{"compound": "RuCu₂Co₂", "space_group": "I4/mmm", "method": "MACE-MPA-0 (machine-learned potential)", "shear modulus (Hill average) [GPa]": 73.42, "Young's modulus (Hill average) [GPa]": 194.7, "elastic constant C11 [GPa]": 287.9, "elastic constant C12 [GPa]": 138.5, "elastic constant C13 [GPa]": 148.0, "elastic constant C33 [GPa]": 236.0}
{"compound": "Lu2Ru2GeSi", "space_group": "Pmn21", "method": "PET-OMAD-S (machine-learned potential)", "shear modulus (Hill average) [GPa]": 59.22, "Young's modulus (Hill average) [GPa]": 154.9}
{"compound": "MnCoC2O6", "space_group": "R-3", "method": "PET-OMat-S (machine-learned potential)", "remark": "not the ground state", "shear modulus (Hill average) [GPa]": 50.50, "Young's modulus (Hill average) [GPa]": 130.6, "elastic constant C11 [GPa]": 215.1, "elastic constant C12 [GPa]": 81.22, "elastic constant C13 [GPa]": 65.58, "elastic constant C33 [GPa]": 127.3}
{"compound": "Cd₃Zn₃SeTe₅", "space_group": "Cm", "method": "PET-OMat-S (machine-learned potential)", "shear modulus (Hill average) [GPa]": 16.83, "Young's modulus (Hill average) [GPa]": 44.09}